First-principles data

crystal  space group  system  method  BEEF-vdW decomposition energy ΔE$_{d}$ (compound minus competing-phase mixture) [meV/atom]
Ca$_{2}$Sc$_{8}$Pt$_{9}$  No. 166  compare: mixture  BEEF-vdW against the same mixture relaxed again  16
La$_{2}$LuZr$_{4}$S$_{10}$  No. 12  compare: mixture  BEEF-vdW against the same mixture relaxed again  28
MAX-phase Hf$_{2}$SnN  -  compare: mixture  BEEF-vdW against the same mixture  41
WMo2Ni3Pd3  Pmmn  compare: mixture  BEEF-vdW against the same mixture relaxed again  39
RbGd$_{2}$H$_{2}$S$_{2}$  No. 166  compare: mixture  BEEF-vdW against the same mixture relaxed again  35
AuZnAl  No. 216  compare: mixture  BEEF-vdW against the same mixture relaxed again  36
W2ReSi6  Fmmm  compare: mixture  BEEF-vdW against the same mixture relaxed again  41
Li$_{3}$FeAl$_{2}$O$_{6}$  No. 122  compare: mixture  BEEF-vdW against the same mixture relaxed again  -12